Calculated properties

## BaMgPt₂Al (I4̄m2), Pd_Pt, sublattice concentration 1/10
mBEEF results
D(E) averaged from about 0.4 eV below to about 0.4 eV above EF: 0.438 states/eV per atom

## Ta₅AlSi₂ (I4/mcm), Ge_Si, x_Ge = 6.25%
DFT (PBEsol) results
D(E) averaged from about 0.4 eV below to about 0.4 eV above EF: 0.289 states/eV per atom

## niobium gallium carbide MAX phase (P6₃/mmc), Pt_Ga, sublattice concentration 1/8
DFT (PBEsol) results
D(E) averaged from about 0.4 eV below to about 0.4 eV above EF: 0.397 states/eV per atom

## ZrTaNb₄N₆ (P3m1), neutral Ta_Zr, 48 atoms/cell
DFT (PBEsol) results
D(E) averaged from about 0.4 eV below to about 0.4 eV above EF: 0.249 states/eV per atom

## TaW4 (I4/m), neutral W vacancy, 25-atom cell
DFT (PBEsol) results
D(E) averaged from about 0.4 eV below to about 0.4 eV above EF: 0.548 states/eV per atom

## CuSnSb (P3m1), neutral V_Sb, 27 atoms/cell
r2SCAN meta-GGA results
D(E) averaged from about 0.4 eV below to about 0.4 eV above EF: 0.377 states/eV per atom

## Mg₂Zr₂Ti (I4/mmm), neutral Zrᵢ, 65 atoms/cell
r2SCAN meta-GGA results
D(E) averaged from about 0.4 eV below to about 0.4 eV above EF: 0.715 states/eV per atom

## Ir₄RhCu₂ (Immm)
DFT (PBEsol) results
D(E) averaged from about 0.4 eV below to about 0.4 eV above EF: 1.012 states/eV per atom

## Sn₂Si₆C₇Ge (Cm), As_C (site 2 of 7), sublattice concentration 1/14
r2SCAN meta-GGA results
D(E) averaged from about 0.4 eV below to about 0.4 eV above EF: 0.104 states/eV per atom

## TiZrCN (P4mm), B_C (next to 5 Ti and 1 Zr), sublattice concentration 1/8
r2SCAN meta-GGA results
D(E) averaged from about 0.4 eV below to about 0.4 eV above EF: 0.243 states/eV per atom

## ordered Mg₇In₀.₅Ga₀.₅ (P4/mmm), Al_Ga, sublattice concentration 1/4
HSE06 hybrid DFT results
remark: doubtful
D(E) averaged from about 0.4 eV below to about 0.4 eV above EF: 0.336 states/eV per atom

## WMo2Al (Fm-3m), Hg substituting for Al, 25% Hg
SCAN results
D(E) averaged from about 0.4 eV below to about 0.4 eV above EF: 0.740 states/eV per atom

## Mo₄Cr₅ (I4/mmm), neutral V_Cr (14-fold site), 27 atoms/cell
r2SCAN meta-GGA results
D(E) averaged from about 0.4 eV below to about 0.4 eV above EF: 0.737 states/eV per atom

## In3Ga3PSb5 (Pmm2), neutral Ga-on-Sb antisite (site 2 of 3), 24-atom cell
TASK results
D(E) averaged from about 0.4 eV below to about 0.4 eV above EF: 0.232 states/eV per atom

## HfWO₄ (P4/nmm)
vdW-DF-cx results
D(E) averaged from about 0.4 eV below to about 0.4 eV above EF: 0.693 states/eV per atom

## ScZr₄Se₈ (R3̄m), neutral V_Zr (site 2 of 2), 26 atoms/cell
DFT-LDA results
D(E) averaged from about 0.4 eV below to about 0.4 eV above EF: 0.409 states/eV per atom

## ScZr₃Zn₈ (P3m1), neutral V_Zr (next to 1 Sc, 12 Zn and 3 Zr), 36 atoms/cell
r2SCAN meta-GGA results
D(E) averaged from about 0.4 eV below to about 0.4 eV above EF: 0.817 states/eV per atom

## Ti₅Pd (P4/mmm), neutral Ti_Pd, 24 atoms/cell
DFT (PBEsol) results
D(E) averaged from about 0.4 eV below to about 0.4 eV above EF: 1.499 states/eV per atom

## HfZr₃Sb₂P₂ (P3m1), neutral V_Zr (site 1 of 3), 32 atoms/cell
rev-vdW-DF2 results
D(E) averaged from about 0.4 eV below to about 0.4 eV above EF: 0.465 states/eV per atom

## ZnSn₂ (Fm3̄m)
r2SCAN meta-GGA results
remark: doubtful
D(E) averaged from about 0.4 eV below to about 0.4 eV above EF: 0.300 states/eV per atom

## Pd₁₄CuBi (Amm2)
HSE06 hybrid DFT results
D(E) averaged from about 0.4 eV below to about 0.4 eV above EF: 0.934 states/eV per atom

## TiCoGe (P31m), Ga_Ge (next to 6 Co and 3 Ti), sublattice concentration 1/9
HSE06 hybrid DFT results
D(E) averaged from about 0.4 eV below to about 0.4 eV above EF: 0.286 states/eV per atom
spin polarisation in the vicinity of the Fermi level: -18.05 %
cell spin magnetic moment: 10.78 μB
highest spin moment of any atom: 1.770 μB

## Ba₂PtCuSb₂ (P6̄m2)
DFT (PBEsol) results
remark: doubtful
D(E) averaged from about 0.4 eV below to about 0.4 eV above EF: 0.394 states/eV per atom

## Mn2AuC (P63/mmc)
HSE06 hybrid DFT results
D(E) averaged from about 0.4 eV below to about 0.4 eV above EF: 0.335 states/eV per atom
spin polarisation in the vicinity of the Fermi level: -24.82 %
highest spin moment of any atom: 3.205 μB